Calculated properties

BaIn₂Te₄ (space group Cccm) (temperature: 300, grain: 50) was studied in Boltzmann equation in r2SCAN, where its mean lattice thermal conductivity at 300 K by the Boltzmann equation in r2SCAN equals 1.25 W/(m K) and its lattice thermal conductivity in r2SCAN at 300 K in grains of 50 nm equals 0.80 W/(m K).
Within HSE06, on the structure from r2SCAN, PdPtS₂ (space group Pmmm) is found to have an electronic permittivity in HSE06 of 11.00.
Within PBEsol, from the Fermi surface, YRu2P2 (space group I4/mmm) is found to have a mean plasma frequency of 4.32 eV.
disodium peroxide (space group P6/m) was studied in r2SCAN+rVV10, where its density equals 2.23 g/cm³, its energy above competing phases equals 94 meV/atom and its cohesive energy equals 3.13 eV/atom. In the lab, Na2O2 (hexagonal, P-62m) shows a density of 2.6 g/cm³.